DFT results

Crystal, System, Theory, Remark, Added area-specific resistance vs. the undoped boundary [fΩ m²], Area-normalized resistance [fΩ m²], "⟨R⟩, average electron reflection probability [%]", Specific Landauer conductance (per unit area) [×10¹⁵ S/m²]
Ru at the [1-10]-tilt Σ3 (112) coherent twin boundary in body-centered cubic W, "on W sites, solute coverage 8.13 atoms/nm²", LAK + Landauer transport, the same calculation in r2SCAN missed its lab check on pure metals' clean boundaries; the solute changed the boundary's structure; the functionals differ widely on the added resistance; may not be converged, 0.55, 1.65, 54.8, 0.3312